CuSb (space group #194)
functional: rev-vdW-DF2
magnetic moment per atom: 0.00 μ_B/atom

Hf2Zr2C3O (space group C2/m)
functional: r²SCAN
magnetic moment per atom: 0.00 μ_B/atom

V₄CaO₆ (space group #11)
functional: r²SCAN+U
magnetic moment per atom: 0.00 μ_B/atom

GaHf₃O (space group #63)
functional: GGA-PBEsol
magnetic moment per atom: 0.00 μ_B/atom